Simulation summary

Crystal	System	Method	Remark	Isotropic ⁹¹Zr hyperfine coupling a [MHz]
monoclinic zirconium oxide	Al_Zr, charge 0, spin 1/2, about C1 symmetry, nucleus: Zr with 7 O at 2.03 to 2.34 Å, 2.34 Å from the atom with the most spin	HSE06	a lower, rearranged state exists; the isotropic part is numerically unsure by about 3 MHz; the isotropic part lacks core polarization	9.01